Calculated properties

KSb4F13 (I-4, tetragonal) | r2SCAN | EFG tensor eigenvalue V_zz for K: -2.63 ×10²¹ V/m² | EFG asymmetry parameter η at the K site: 0.00 | magnitude of e²qQ/h at the K site: 3.84 MHz | frequency of the uppermost K NQR line: 1.92 MHz | EFG tensor eigenvalue V_zz for Sb: -36.6 ×10²¹ V/m² | EFG asymmetry parameter η at the Sb site: 0.11